At the DFT (PBEsol) level, the band of the rock of CH3 bonded to Si (the 3rd highest in wavenumber of 3 such; one mode per cell) at the reacting site after the step N-H* + SiMe3(NMe2) → N-SiMe3* + HNMe2 on silicon (100)-(2×1) surface with one NH2 group and one hydrogen atom per dimer and the groups lined up on one side of the row (1.2 nm² cell) (remark: not checked against measurements; the product may have lower forms; rough, from few k-points) shows an infrared intensity (per cell, summed over both in-plane directions) of 1.5 km/mol.
At the DFT (PBEsol) level, the band of the Al-O stretch of OH bonded to two Al (4 modes per cell) at the reacting site after the step O-H* + MoOCl4 → O-MoOCl3* + HCl on hydroxylated α-Al2O3(0001) surface with 15.3 bridging OH groups per nm² (1.4 nm² cell) (remark: not checked against measurements; the product may have lower forms; less sure, as it couples to atoms that were held; rough, from few k-points) shows an infrared intensity (per cell, summed over both in-plane directions) of 640 km/mol.
At the DFT (PBEsol) level, the band of the bend of NH bonded to Hf and two Si (the lower in wavenumber of 2 such; one mode per cell) at the reacting site after the step N-H* + Hf(NMe2)4 → N-Hf(NMe2)3* + HNMe2 on amorphous Si3N4 at surface coverages of 4.3 nm⁻² for NH2 and 4.3 nm⁻² for NH (1.2 nm² cell) (remark: not checked against measurements; one small patch, and a learned potential made the glass; the product may have lower forms) shows an infrared intensity (per cell, field normal to the surface) of 52 km/mol.
According to DFT (PBEsol), the band of the umbrella of CH3 bonded to Al and Ru (one mode per cell) at the reacting site after the step AlMe3 → AlMe2* + Me* on Ru(0001) + 1/4 ML O (hcp hollows, 2×2) (1.0 nm² cell) (remark: not checked against measurements; the product may have lower forms) has an infrared intensity (per cell, field normal to the surface) of 4.9 km/mol.
At the DFT (PBEsol) level, the band of the bend of OH bonded to Mg and Si (mixed with the motion of the slab's own bonds; one mode per cell) at the reacting site after the step Mg-O-H* + Hf(NMe2)4 → Mg-O-Hf(NMe2)3* + HNMe2 (earlier: MgCp2 binds at O-H and loses Cp as CpH, then H2O replaces the grafted group's Cp with OH, releasing CpH) on α-cristobalite SiO2(101) with 4.9 single silanols per nm² (1.6 nm² cell) (remark: not checked against measurements; the product may have lower forms) shows an infrared intensity (per cell, field normal to the surface) of 43 km/mol.
According to DFT (PBEsol), the band of the less bonded S-H stretch of hydrogen-bonded SH2 bonded to Zn (2 modes per cell) at the reacting site before the step S-H* + MoO2Cl2 → S-MoO2Cl* + HCl on zinc-blende ZnS(110), with one H2S for each top Zn, a third of them split into SH and H (1.2 nm² cell) (remark: not checked against measurements; rough, from few k-points) has an infrared intensity (per cell, summed over both in-plane directions) of 2500 km/mol.
At the DFT (PBEsol) level, the band of the In-O stretch of OH bonded to Al and In (mixed with the bend of OH bonded to Al and In; the lower in wavenumber of 2 such; one mode per cell) at the reacting site before the step O-H* + O-AlMe2* → (O)2AlMe* + CH4 (earlier: AlMe3 monomer binds at O-H and loses Me as CH4) on amorphous InGaZnO4 surface with 6.9 OH groups per nm² (1.2 nm² cell) (remark: not checked against measurements; one small patch, and a learned potential made the glass; less sure, as it couples to atoms that were held; rough, from few k-points) shows an infrared intensity (per cell, summed over both in-plane directions) of 65 km/mol.
According to r2SCAN+rVV10, the band of the antisymmetric Hf-Cl stretch of Cl bonded to Hf and Ti (one mode per cell) at the reacting site after the step HfCl4 → HfCl3* + Cl* on bare TiN(100) (1.2 nm² cell) (remark: not checked against measurements; the product may have lower forms) has an infrared intensity (per cell, field normal to the surface) of 0.2 km/mol.
According to DFT (PBEsol), the band of the bend of SiH bonded to four Mo (the higher in wavenumber of 2 such; one mode per cell) at the reacting site before the step SiH2* → SiH* + H* (earlier: SiH4 dissociates at its bond to H, then the fragment gives H to the face) on clean Mo(110) (1.1 nm² cell) (remark: not checked against measurements) has an infrared intensity (per cell, field normal to the surface) of 2.5 km/mol.
At the rev-vdW-DF2 level, the band of the symmetric N-H stretch of NH2 bonded to two Rh (2 modes per cell) at the reacting site after the step N2H4 → NH2* + NH2* (N2H4 dissociates at its N-N bond) on clean Rh(111) (1.0 nm² cell) (remark: not checked against measurements; the product may have lower forms) shows an infrared intensity (per cell, field normal to the surface) of 2.2 km/mol.
According to rev-vdW-DF2, the band of the antisymmetric C-F stretch of CF bonded to C and two F (the higher in wavenumber of 2 such; one mode per cell) at the reacting site after the step OH* + CF3COOH → O2CCF3* + H2O on hydroxylated monoclinic HfO2(-111), with 2.3 terminal OH and 2.3 bridging OH per nm² (1.3 nm² cell) (remark: not checked against measurements; the product may have lower forms) has an infrared intensity (per cell, field normal to the surface) of 190 km/mol.
According to DFT (PBEsol), the band of the Ga-O stretch of O bonded to Ga and Mo (mixed with the skeletal bend at Mo bonded to As, Cl and two O; skeletal bend at Ga bonded to three As and O; one mode per cell) at the reacting site after the step MoO2Cl2 → MoO2Cl* + Cl* on bare GaAs(110) (1.4 nm² cell) (remark: not checked against measurements; the product may have lower forms) has an infrared intensity (per cell, field normal to the surface) of 0.2 km/mol.
At the rev-vdW-DF2 level, the band of the symmetric Ir-Si stretch of SiH bonded to three Ir (one mode per cell) at the reacting site after the step SiH3* → SiH2* + H* (earlier: SiH4 dissociates at its bond to H) on bare Ir(111) (1.0 nm² cell) (remark: not checked against measurements; one H had left the Si atom beforehand, which the equation doesn't show; the product may have lower forms) shows an infrared intensity (per cell, field normal to the surface) of 5.6 km/mol.
According to DFT (PBEsol), the band of the bend of GeH bonded to three Ge (2 modes per cell) at the reacting site after the step S-H* + MoO2Cl2 → S-MoO2Cl* + HCl on germanium (100)-(2×1) surface with one SH group and one hydrogen atom per dimer and the groups lined up on one side of the row (1.3 nm² cell) (remark: not checked against measurements; the product may have lower forms) has an infrared intensity (per cell, field normal to the surface) of 0.1 km/mol.